Simulation summary

* Sn2Si4C5Ge (Cm): PET-OMAD-S (machine-learned potential) formation energy 0.4 eV per atom
* ZrCuSiAs (P4/nmm): DFT-LDA (remark: doubtful: it includes the strain energy of another functional's geometry) formation energy -0.7 eV per atom
* Al3GaN4 (P6_3mc): GGA-PBEsol (remark: doubtful: it includes the strain energy of another functional's geometry) formation energy -1.4 eV per atom
* beta-manganese pyrovanadate (C2/m): r²SCAN (remark: not the ground state) formation energy -2.4 eV per atom